We ran RPBE//rev-vdW-DF2 on the reaction cyclo[C(CHCH2)CHCHCHCH]* + O* → cyclo[C(CHCH)CHCHCHCH]* + OH* on Co(0001) and found that its activation barrier from the separately adsorbed reactants is 1.10 eV. When the reaction Al(CH3)3* + WCl5* → Al(CH3)3Cl* + WCl4* on W(110) is calculated with rev-vdW-DF2 (remark: this method missed its lab check; only an estimate, as no saddle converged), the activation barrier from the separately adsorbed reactants is 0.18 eV.